## F-covered Au(111) at a coverage of 6.9 F atoms/nm², starting from the clean surface, 0.87 nm² cell
r2SCAN+rVV10 results
remark: a rebuilt layer, which a real surface needn't reach; from a provisional projection
mean F-Au ICOHP (added F bonded to 2 Au): -1.51 eV
mean F-Au bond order ICOBI (added F bonded to 2 Au): 0.21

## Si vacancy near the SiO2/relaxed Si0.25Ge0.75(001) interface, 0.2 Å into the amorphous SiO2 from interface 1, at a site bonded to 2 O + 2 Si
TASK results
remark: one site in one model; shallow levels aren't counted; the defect moves or rebonds away from this site; includes a wider rearrangement of the stack
stable charge with the Fermi level at the VBM of Si0.25Ge0.75: 0.00 e
stable charge with the Fermi level at the CBM of Si0.25Ge0.75: -2 e